DFT results

r²SCAN+rVV10 gives Pd₅As₃ (space group Amm2) a density of 9.75 g cm⁻³, a formation energy with respect to competing phases of 29 meV per atom, an energy of cohesion of 4.28 eV atom⁻¹ and a N(E_F) of 0.39 per eV per atom. r²SCAN+rVV10 gives Ga₂ZnSiS₆ (space group Fdd2) a density of 3.38 g cm⁻³, a formation energy with respect to competing phases of 18 meV per atom and an energy of cohesion of 3.94 eV atom⁻¹. r²SCAN+rVV10 predicts that Ni2SiTe4 (space group R-3m) has a density of 7.09 g cm⁻³, a formation energy with respect to competing phases of 27 meV per atom, an energy of cohesion of 3.74 eV atom⁻¹ and a N(E_F) of 0.42 per eV per atom. r2SCAN predicts that Y3Ni6N (space group Cm) has a density of 7.08 g cm⁻³, a formation energy with respect to competing phases of 87 meV per atom, an energy of cohesion of 5.09 eV atom⁻¹ and a N(E_F) of 0.63 per eV per atom. r²SCAN+rVV10 gives Ru₃S₅F₂ (space group P2₁/c) a density of 5.68 g cm⁻³, a formation energy with respect to competing phases of 66 meV per atom, an energy of cohesion of 4.70 eV atom⁻¹ and a N(E_F) of 0.25 per eV per atom. r2SCAN gives Al₄GaN₅ (space group Cmc2₁) a density of 3.88 g cm⁻³, a formation energy with respect to competing phases of 2 meV per atom and an energy of cohesion of 5.55 eV atom⁻¹. r²SCAN+U predicts that TiGe₂O₄ (space group P4₂/mbc) has a density of 4.41 g cm⁻³. In experiments on Zr3N4 (cubic (c-Zr3N4), I-43d), the density is 7.15 g/cm³. r2SCAN predicts that Zr₃N₄ (space group Cmcm) (NM calculation) has a density of 6.38 g cm⁻³ and an energy of cohesion of 6.95 eV atom⁻¹. r2SCAN predicts that Co8Ge (space group R-3) has a density of 8.93 g cm⁻³, a formation energy with respect to competing phases of 33 meV per atom, an energy of cohesion of 4.62 eV atom⁻¹ and a N(E_F) of 0.88 per eV per atom. r2SCAN gives NiCu6Sn (space group Pmmn) a density of 9.31 g cm⁻³, a formation energy with respect to competing phases of 52 meV per atom, an energy of cohesion of 3.91 eV atom⁻¹ and a N(E_F) of 0.31 per eV per atom. r2SCAN predicts that TiCaC (space group P-3m1) has a density of 3.06 g cm⁻³, a formation energy with respect to competing phases of 471 meV per atom, an energy of cohesion of 4.98 eV atom⁻¹ and a N(E_F) of 0.52 per eV per atom. r2SCAN gives SnBa₂GeO₆ (space group R-3m) a density of 6.95 g cm⁻³, a formation energy with respect to competing phases of 39 meV per atom and an energy of cohesion of 5.27 eV atom⁻¹. optB86b-vdW gives BiCsO (space group P-3m1) a density of 6.02 g cm⁻³, a formation energy with respect to competing phases of 189 meV per atom and a N(E_F) of 0.04 per eV per atom. r2SCAN gives Sn₃Si₃Bi (space group P-3) a density of 5.28 g cm⁻³, a formation energy with respect to competing phases of 105 meV per atom, an energy of cohesion of 3.62 eV atom⁻¹ and a N(E_F) of 0.02 per eV per atom. r²SCAN+rVV10 predicts that Sn2OS3 (space group P-1) has a density of 4.63 g cm⁻³, a formation energy with respect to competing phases of 115 meV per atom and an energy of cohesion of 3.93 eV atom⁻¹. r²SCAN+rVV10 predicts that NiZnLa₂S₆ (space group P2₁) has a density of 4.85 g cm⁻³, a formation energy with respect to competing phases of 89 meV per atom and an energy of cohesion of 4.87 eV atom⁻¹.